{"compound": "(2×2)-O_hcp/Ru(0001) at θ_O = 0.25", "system": "surface Ru atom (bonded to 9 Ru, and to Si of the adsorbate; 1.2 Å below the adsorbate-free surface's top heavy atom) beside reacted SiMeCl3 (split into CH3ClSi (on O and Ru) and 2 × Cl (on Ru)), coverage 0.99 per nm²", "method": "r2SCAN ΔSCF on r2SCAN+rVV10 geometries", "remark": "its lab check passed, but had no case like this; other products may be lower", "core-level Ru 3d5/2 binding energy (from the Fermi level, calibrated to one measured line) [eV]": 279.67, "core-level Ru 3d5/2 binding-energy shift (relative to the substrate's own line) [eV]": -0.33, "initial-state part of the Ru 3d5/2 shift (relative to the substrate's own line) [eV]": -0.42, "final-state (screening) part of the Ru 3d5/2 shift (relative to the substrate's own line) [eV]": 0.09}
{"compound": "adsorbate-free Mo (110) facet", "system": "Ru atom (bonded to 6 C, and to 4 Mo of the surface) of intact adsorbed RuCp2, coverage 0.89 per nm²", "method": "PBEsol ΔSCF on r2SCAN+rVV10 geometries", "remark": "its lab check passed, but had no case like this; partly dissociated, with a bond stretched by over 18%; its calibration, in a metal, may not carry over; less sure for a transition metal in a compound", "core-level Ru 3d5/2 binding energy (from the Fermi level, calibrated to one measured line) [eV]": 279.75}